First-principles data

[harmonic transition-state theory on r²SCAN+rVV10//rev-vdW-DF2] the reaction MoO(OH)I2* + H* → MoOI2* + H2O* on Mo(111) (remark: the same calculation in rev-vdW-DF2 missed its lab check on barriers; the barrier may be far too high, as the path may not begin at the reactant's lowest pose; probably too high; only an estimate, as no saddle converged): log10 of the forward rate coefficient in s⁻¹ per surface site at 200 °C, for unit coverages of the reactants = -14.0, log10 of the forward rate coefficient in s⁻¹ per surface site at 300 °C, for unit coverages of the reactants = -9.1, log10 of the forward rate coefficient in s⁻¹ per surface site at 400 °C, for unit coverages of the reactants = -5.6
[harmonic transition-state theory on rev-vdW-DF2] the reaction SiH4* → SiH3* + H* on Si-terminated C54-TiSi2(111) precovered with 3.7 N(CH3)2 per nm², 1.36 nm² cell (remark: this method missed its lab check on clean surfaces' barriers; an adsorbed state may be short-lived; it may split as it lands; the barrier may be far too high, as the top wasn't joined to the reactant; no saddle, as the path falls straight to the products): log10(k_1/s⁻¹), forward step, T = 200 °C = 5.4, log10(k_1/s⁻¹), forward step, T = 300 °C = 6.2, log10(k_1/s⁻¹), forward step, T = 400 °C = 6.8
[harmonic transition-state theory on RPBE//rev-vdW-DF2] elementary step CH2CHCHN(CH2)CH2* + * → CH2NCH2* + CH2CHCH* on Si-terminated NiSi2(111): log10(k_1/s⁻¹), forward step, T = 200 °C = 0.6, log10(k_1/s⁻¹), forward step, T = 300 °C = 2.9, log10(k_1/s⁻¹), forward step, T = 400 °C = 4.5, log10 of the reverse rate constant in s⁻¹ at 300 °C, per site at unit coverages = 1.0
[harmonic transition-state theory on optB88-vdW//rev-vdW-DF2] reaction OH* → H* + O* on Mo/Si-terminated tetragonal MoSi2(110) (remark: the same calculation in rev-vdW-DF2 missed its lab check on barriers): log10(k_1/s⁻¹), forward step, T = 200 °C = 6.4, log10(k_1/s⁻¹), forward step, T = 300 °C = 7.6, log10(k_1/s⁻¹), forward step, T = 400 °C = 8.4, log10 of the reverse rate constant in s⁻¹ at 300 °C, per site at unit coverages = 2.2